Calculated properties

| Crystal | Symmetry | System | experimental value | Method | Remark | Result |
|---|---|---|---|---|---|---|
| anatase (TiO2) | - | (110)-oriented surface, 6.7 Å thick layer | TiO2 (anatase, I41/amd): mean surface energy 0.7 J/m² | PBE+U | doubtful: it includes the strain energy of another functional's geometry | surface energy 1.5 J/m² |
| GaN | R-3m | - | GaN (wurtzite, P63mc): band gap 3.44 eV (300 K) | HSE06@PBE | - | calculated Eg (direct) 1.909 eV |
| Ga2InAu2 | P6_3/mmc | (0001)-oriented surface, 19.7 Å thick layer | - | r²SCAN | doubtful | N(E) within ~0.2 eV of EF 0.392 states/eV per atom |
| ordered Hf0.25Zr0.75O2 | P-4m2 | - | - | GGA-PBE | - | average volume per atom 11 A^3/atom |
| perovskite BiKO3 | - | - | - | GGA-PBE | - | average volume per atom 16 A^3/atom |
| ordered In0.5Al0.5Se | Cm | - | - | PBE+D3(BJ) | - | unit cell dimension a 11.37 Å; unit-cell parameter b 3.941 Å; cell parameter along the c axis 13.63 Å; conventional-cell β 110.3 degrees |
| ordered GaAs0.75P0.25 | P-43m | - | - | PET-OMAD-S (machine-learned potential) | - | isotropic shear modulus μ (Hill approximation) 38.82 GPa; E_Hill 97.61 GPa; ω_max(Γ) of the simulation cell 332.3 1/cm; GaAs–GaP mixing energy (F-43m endmembers as reference) 4.364 meV per atom; ν (Hill average) 0.257; Vickers hardness (empirical model) 5.862 GPa |
| AlHf4Ge | I422 | - | - | GGA-PBEsol | - | ρ_calc 11.74 g/cm^3; ⟨dNN⟩ 2.761 Å; avg. distance from Ge to its 10 NNs 2.790 Å; avg. distance from Al to its 10 NNs 2.790 Å |
| Cu3AsSe4 | I-42m | Hg replacing Cu (Hg_Cu) (site 1 of 2), substitution level 1/12 | - | GGA-PBEsol | - | N(E) within ~0.4 eV of EF 0.393 states/eV per atom |
| Bi5Pb3SbTe12 | - | two-dimensional crystal | - | GGA-PBE | - | hole conductivity effective mass (directional harmonic mean) 0.849 m_0 |
| MgAuCa6 | C2/m | (100)-oriented surface, 17.7 Å thick layer | - | GGA-PBEsol | - | vacuum work function 1.6 eV |
| Heusler Co2MnSi | Fm-3m | Ge replacing Si (Ge_Si), substitution level 1/8 | - | GGA-PBEsol | - | unit cell dimension a 5.571 Å; mean dopant–neighbour distance over the 8 closest atoms 2.441 Å; volume change per atom 0.640 % |
| 2H-InCuO2 | - | neutral Cu self-interstitial (Cu_i), 32-atom cell, μi = μi(pure element) | - | MACE-MPA-0 (machine-learned potential) | - | defect formation energy 1.8 eV |
| ZnCu2 | I4/mmm | (100)-oriented surface, 5.3 Å thick layer | - | GGA-PBEsol | - | N(E) within ~0.2 eV of EF 0.322 states/eV per atom |
| Al2CuSiN4 | P-6m2 | - | - | PET-MAD-S 1.6 (machine-learned potential) | - | bulk modulus K 206 GPa |
| cubic CdTe | - | (110)-oriented surface, 11.5 Å thick layer | ionisation energy 5.78 eV ((110) face, photothreshold) | HSE06@PBE | - | ionization potential (IP) 5.6 eV |